Computed values

formula; space group; case; functional; result
Sr2MnS2F2; P-4m2; Fe substituting for Mn, 1 in 4; r²SCAN+rVV10; "M_tot per cell 1 μ_B; largest local magnetic moment (spin contribution) 4.221 μ_B"
tetragonal Ca2Pd7GaP3; #119; neutral Ca antisite on the Pd site (Ca_Pd) (site 3 of 4), 26-atom cell; hybrid DFT (HSE06); density of electronic states g(E) within roughly 0.4 eV on either side of the Fermi level 0.304 states/eV per atom